First-principles data

According to HSE, orthorhombic Ga$_{2}$STe$_{2}$ (space group Imm2) ((100) biaxial strain, ε = +0.75%) has a calculated smallest direct gap of 2.398 eV, an energy relative to the unstrained cell of 0.503 meV/atom and a mean in-plane stress, positive in tension of 0.482 GPa.

According to HSE06+D3, rhombohedral C$_{6}$H$_{12}$N$_{3}$OP (space group R3m) (pressurized to 8 GPa) has a calculated smallest direct gap of 5.644 eV and a hole mass (harmonic mean over directions) of 1.780 m_e.

According to TASK, monoclinic SbS$_{2}$ (space group C2/m) (relaxed from C2/m) has a calculated smallest direct gap of 2.145 eV.

According to QSGW, tetragonal Mg$_{5}$Se$_{4}$Te (space group I4/m) has a calculated smallest direct gap of 3.246 eV.

At the evGW@r2SCAN level, hexagonal Ge$_{3}$SiC$_{4}$ (space group P$\bar{6}$m2) (+1% strain applied along the [11$\bar{2}$0] axis) shows a calculated smallest direct gap of 2.207 eV.

According to PBEsol0, ordered Pb2Cu2Te0.5S0.5Se2 (space group P-1) (cell parameters taken from Ba4Cu4TeSSe4) has a calculated smallest direct gap of 1.129 eV.

According to rVV10, triclinic C$_{12}$H$_{4}$F$_{4}$Cl$_{2}$O$_{2}$ (space group P$\bar{1}$) (pressurized to 2 GPa) has a calculated smallest direct gap of 1.132 eV.

According to LC-ωPBE, PbTe (space group P63mc) (remark: doubtful) has a calculated smallest direct gap of 3.698 eV. Measurements on PbTe (rocksalt, Fm-3m) find a smallest direct gap of 0.32 eV (300 K, direct).

At the MS1 level, C2H6Cl5SeTa (space group Cmc21) shows a calculated smallest direct gap of 2.510 eV.

At the RS-DDH level, Tl2SrZn2S4 (space group C2/m) shows a calculated smallest direct gap of 2.804 eV.

According to HSE, trigonal Na$_{2}$SrSe$_{2}$ (space group P$\bar{3}$m1) ((11$\bar{2}$0) biaxial strain, ε = -2%) has a calculated smallest direct gap of 3.383 eV, a hole mass (harmonic mean over directions) of 0.747 m_e, an energy relative to the unstrained cell of 5.020 meV/atom and a mean in-plane stress, positive in tension of -1.353 GPa.

At the vdW-DF2 level, monoclinic CH$_{7}$N$_{7}$O$_{4}$ (space group Pc) ((001) biaxial strain, ε = -2%) shows a calculated smallest direct gap of 2.191 eV.

According to HSE, LaGeO2Br (space group I4mm) has a calculated smallest direct gap of 3.952 eV.

According to HSE06+D3(BJ), hexagonal RbAs$_{4}$N$_{3}$O$_{6}$ (space group P6/mmm) (lattice parameters set to KAs$_{4}$N$_{3}$O$_{6}$ values) has a calculated smallest direct gap of 4.489 eV and a median energy of the optical transitions of 8.729 eV.

At the r²SCAN level, triclinic HfTi$_{7}$O$_{16}$ (space group P1) (+1% strain applied along the [001] axis) shows a calculated smallest direct gap of 2.809 eV.

According to LDA, trigonal La$_{2}$GeBr$_{2}$ (space group P$\bar{3}$m1) (shear strain of +1.12% between the [1$\bar{1}$00] and [11$\bar{2}$0] directions) has a calculated smallest direct gap of 0.332 eV.

At the B3LYP level, tetragonal Zn$_{3}$S$_{2}$Se (space group P$\bar{4}$m2) shows a calculated smallest direct gap of 3.130 eV and a median energy of the optical transitions of 7.379 eV.

According to r²SCAN, tetragonal Cs$_{2}$ScAlF$_{4}$Cl$_{4}$ (space group I4/mmm) (lattice parameters set to Rb$_{2}$ScAlF$_{4}$Cl$_{4}$ values) has a calculated smallest direct gap of 5.128 eV.

At the HSE06+D3(BJ) level, C12H16CdN2O8 (space group C2/m) shows a calculated smallest direct gap of 5.073 eV.

According to HSE06+D3(BJ), triclinic C$_{10}$H$_{12}$N$_{2}$O$_{8}$S$_{2}$ (space group P$\bar{1}$) (pressurized to 1 GPa) has a calculated smallest direct gap of 5.142 eV.

At the SCC-DFTB+LJ (tight binding) level, monoclinic C$_{8}$H$_{6}$O$_{2}$ (space group P2$_{1}$/c) shows a calculated smallest direct gap of 3.490 eV.

At the HSE level, rhombohedral TlIF$_{6}$ (space group R$\bar{3}$m) shows a calculated smallest direct gap of 4.827 eV.

According to HSE06+D3, triclinic C$_{8}$H$_{12}$N$_{4}$ (space group P$\bar{1}$) (-2.4% strain applied along the [001] axis) has a calculated smallest direct gap of 4.892 eV.

At the HSE level, trigonal Sn$_{2}$GeSSe$_{5}$ (space group P3m1) shows a calculated smallest direct gap of 1.070 eV.

According to HSE, rhombohedral Mg$_{2}$Cd$_{2}$ZnS$_{5}$ (space group R3m) has a calculated smallest direct gap of 2.325 eV.

At the evGW@r2SCAN level, orthorhombic AgC$_{6}$F$_{5}$ (space group Cmcm) (shear strain of +2.25% between the [001] and [100] directions) shows a calculated smallest direct gap of 6.143 eV.

At the PBE0 level, alpha-SeO$_{2}$ (under uniaxial strain of -3.6% in the [100] direction, other dimensions fixed) shows a calculated smallest direct gap of 5.920 eV and a median energy of the optical transitions of 9.436 eV.

At the vdW-DF level, chalcopyrite AgGaS2 (space group I-42d) (-0.8% biaxial strain in the (110) plane) shows a calculated smallest direct gap of 1.421 eV. Measurements on unstrained AgGaS2 (chalcopyrite, I-42d) find a band gap of 2.75 eV.

At the DD-r2SCANH level, orthorhombic PbTiO$_{3}$ (space group Amm2) shows a calculated smallest direct gap of 3.647 eV.

According to GGA-PBEsol, Cd4GeSiO8 (space group P2/m) has a calculated smallest direct gap of 0.788 eV.

At the HSE level, K2NiF4-type Ca$_{2}$GeO$_{4}$ ((001) biaxial strain, ε = +1.5%) shows a calculated smallest direct gap of 5.468 eV, a hole mass (harmonic mean over directions) of 1.249 m_e, an energy relative to the unstrained cell of 3.711 meV/atom and a mean in-plane stress, positive in tension of 3.571 GPa.

According to DD-RSH-CAM, triclinic C$_{10}$H$_{7}$I$_{2}$NO$_{3}$S (space group P$\bar{1}$) has a calculated smallest direct gap of 5.022 eV.